| Crystal | Case | Theory | Remark | Result |
|---|---|---|---|---|
| a free-standing (111) film of 5 cation layers cut from cubic (fluorite, Fm-3m) CeO2 | with 2 × (O added as a peroxide) on each face per 51 Å² cell | r2SCAN+rVV10 | not checked against measurements; the k-mesh can miss a band edge | energy from the valence band maximum to the vacuum level (average of both surfaces) 6.83 eV; depth of the conduction band minimum below the vacuum level, averaged over both faces 5.32 eV; calculated energy gap (counting any surface states) 1.51 eV |
| M-phase (P21/c) Hf0.5Zr0.5O2 (101) film with 8 layers of metal ions and vacuum on both sides | alternating Hf/Zr layers, coverage of 2 H2O per 41 Å² surface cell on each side | r2SCAN+rVV10 | the same calculation in HSE06 missed its lab check; sensitive to the arrangement of H; the k-mesh can miss a band edge | mean bulk-based ionization potential (IP) of the top and bottom surfaces 7.11 eV |
| brookite TiO2(010) (Pbca, free-standing slab, 6 cation layers) | orientation given for a 9.2 × 5.4 × 5.1 Å bulk cell, each surface carrying 5 adsorbed H2O per 47 Å² | one-shot HSE06 on r2SCAN+rVV10 orbitals and geometries | not checked against measurements; some molecules are loosely bound and turn easily; sensitive to the arrangement of H; the k-mesh can miss a band edge | energy from the valence band maximum to the vacuum level (average of both surfaces) 7.86 eV |
| M-phase (P21/c) ZrO2 (-101) film with 8 layers of metal ions and vacuum on both sides | 3 NH3 adsorbed on each surface per 35 Å² cell | r2SCAN+rVV10 | the same calculation in HSE06 missed its lab check; sensitive to the arrangement of H; the k-mesh can miss a band edge | mean bulk-based ionization potential (IP) of the top and bottom surfaces 4.35 eV |